Calculated properties

CaF2 (space group Fm-3m), B on Ca's site; DFT-r2SCAN; distance from the B atom to its nearest neighbour, F (charge +1): 1.42 Å; displacement of the B atom from the lattice site (charge +1): 0.03 Å; distance from the B atom to its nearest neighbour, F (charge -1): 1.30 Å; displacement of the B atom from the lattice site (charge -1): 1.29 Å; distance from the B atom to its nearest neighbour, F (charge -2): 1.32 Å; displacement of the B atom from the lattice site (charge -2): 1.46 Å